Calculated properties

r2SCAN run on Y8Ge3PS4 [R-3m], neutral Ge self-interstitial (Ge_i), vs. pure elements, 32 atoms/cell finished: E_f = 2.39 eV